Calculated properties

Task: estimate the ωB97M-V//ωB97X-D3(BJ) result for gas-phase OH⁺ formation via e⁻ + WF₅(OH) → WF₅ + OH⁺ + 2e⁻ (remark: not checked against measurements).
Answer: thermochemical threshold at 0 K 16.97 eV

Task: estimate the ωB97M-V//r2SCAN+rVV10 result for the reaction C3H9OSi* + H2 → C3H10OSi + H* at a full inhibitor layer of (dimethylamino)trimethylsilane (bound by SiMe3(NMe2) + H* → SiC3H9* + C2H7N; 2.7 per nm²) on amorphous MoO₃ with an OH density of 4.1 nm⁻², as a model of native Mo oxide (slab cell with a surface area of 1.46 nm²) (remark: r2SCAN+rVV10 missed its lab check on layers' densities and losses; a higher saddle may lie on the way; one patch of a glass that a learned potential made).
Answer: transition-state energy relative to the separated reactants 1.42 eV

Task: estimate the PBEsol on r2SCAN geometries result for Si at the N position (Si_N) in WN (tungsten mononitride) [Pm3̄m, no. 221] (rich conditions defined by equilibrium with the elemental solids or by vacancy formation energies falling to zero, other intermetallic or compound phases disregarded) (remark: not checked against measurements).
Answer: dissolution energy of Si from bulk Si (W-rich) 1.47 eV and dissolution energy of Si from bulk Si (N-rich) 2.57 eV

Task: estimate the DD-RSH-CAM result for In on Ti's site in anatase TiO2 [I41/amd] (remark: this method missed its lab check on levels).
Answer: zero-phonon line (ZPL) for electron capture at q = 0 2.93 eV, lattice relaxation energy for electron capture by the 0 charge state 1.49 eV, mean phonon energy of the q → q − 1 electron-capture transition with q = 0 59 meV, lower bound on the Huang–Rhys factor S for electron capture in charge state 0 25.4, classical NMP barrier (e⁻ capture, initial charge state 0) 0.35 eV and peak emission energy E_em for electron capture at charge 0 (if radiative) 1.44 eV

Q: What does CCSD(T)//ωB97X-D3(BJ) give for the gas-phase dissociative ionization e⁻ + SiH2(OMe) → SiH(OMe)⁺ + H + 2 e⁻ (remark: not checked against measurements)?
A: The thermochemical threshold at 0 K is 10.75 eV.

Q: What does RPBE on rescaled r2SCAN geometries give for an unsupported nanowire of diameter 0.62 nm with its axis along [111], made of ZrN (zirconium mononitride) [Fm3̄m, no. 225] (20-atom Zr₁₀N₁₀ repeat unit, axial transport at 300 K) (remark: not checked against measurements)?
A: The ballistic conductance G_b with E_F shifted by -0.2 eV is 0.749 G₀, the ballistic conductance G_b with E_F shifted by -0.1 eV is 0.855 G₀, the ballistic conductance G_b with E_F shifted by +0.1 eV is 1.19 G₀ and the ballistic conductance G_b with E_F shifted by +0.2 eV is 1.57 G₀.

Q: What does r2SCAN with HSE06 band edges give for In at the Cu position (In_Cu) in cuprite dicopper oxide?
A: The zero-phonon line (ZPL) for electron capture at q = +1 is 1.28 eV, the lattice relaxation energy for electron capture by the +1 charge state is 0.15 eV, the mean phonon energy of the q → q − 1 electron-capture transition with q = +1 is 35 meV, the classical NMP barrier (e⁻ capture, initial charge state +1) is 2.16 eV and the emission linewidth at 300 K for electron capture by the +1 charge state is 0.22 eV.

Q: What does r2SCAN+rVV10 give for the band of the scissor of SiH2 bonded to Si (mixed with the scissor of SiH2 bonded to two Si; one mode per cell) at the reacting site after the step Si2H6(g) → Si2H5* + H* (at the two atoms of one dimer (bare Si and bare Si)) on clean Si(001)-(2×1) surface (A_cell = 2.4 nm²) (remark: the product may have lower forms)?
A: The share of the assigned vibration in the band is 70 %.

Task: estimate the PBE0-D3(BJ)//ωB97X-D3(BJ) result for the gas-phase dissociation Mn(MeCp)(CO)3 → Mn(CO)3 + MeCp (remark: not checked against measurements; the double hybrid and the other functionals disagree).
Answer: ΔE_diss(0 K) 4.40 eV

Task: estimate the harmonic transition-state theory on r2SCAN+rVV10//rev-vdW-DF2 result for the *MoO((CH₃)₃CN) → *Mo((CH₃)₃CN) + *O step on molybdenum (110) (remark: the same calculation in rev-vdW-DF2 missed its lab check on barriers; a ligand is bound by another atom than usual; the saddle has no imaginary mode on a rigid slab; the barrier may be too low, as DFT didn't follow the whole path; an earlier saddle may be higher).
Answer: lg(k_fwd/s⁻¹) at 200 °C 8.2, lg(k_fwd/s⁻¹) at 300 °C 9.1 and lg(k_fwd/s⁻¹) at 400 °C 9.7

Q: What does r²SCAN give for an O atom (bonded to 3 Hf at 2.08 to 2.21 Å; 2.0 Å from the defect's centre; 5.0 Å into the amorphous HfO2 from the electrode's outer plane) at an O vacancy (4.2 Å into the amorphous HfO2 from the electrode's outer plane) in a stack of TiN(001)/a-HfO₂/TiN(001) stack with 5.2 extra O atoms per nm² (remark: one small model of the interface; the stack has a lower, rebuilt form; includes a wider rearrangement of the stack)?
A: The ground-state atoms-in-molecules (AIM) charge on O is -1.39 e and the electron accumulation on the atom upon its core ionization, counted over bands within approx. 1 eV of the Fermi level is 0.00.

Task: estimate the r²SCAN result for Al,Si-codoped polar orthorhombic (Pca2_1) Hf₀.₅Zr₀.₅O₂ with Al on 6.25% and Si on 3.12% of the cation sites and compensating vacancies on 1.56% of the O sites (no applied stress, one SQS realization with cell contents Zr₁₅Hf₁₄Al₂SiO₆₃) (remark: not checked against measurements; the polar phase is strongly distorted).
Answer: a lattice parameter 5.272 angstrom, unit-cell parameter b 5.001 angstrom and unit-cell parameter c 5.055 angstrom